First-principles data

* barium manganite (P-6m2, no. 187): r²SCAN+U shifted to the HSE06 gap refractive index at long wavelengths 2.27, electronic permittivity 5.16, refractive index at 589 nm 2.38, birefringence at long wavelengths 0.154, birefringence at 589 nm 0.186, Abbe number 15
* BaTeCl6 (C2/m, no. 12): r²SCAN+rVV10 shifted to the HSE06 gap refractive index at long wavelengths 2.22, electronic permittivity 4.94, refractive index at 589 nm 2.43, birefringence at long wavelengths 0.167, birefringence at 589 nm 0.197, Abbe number 5.8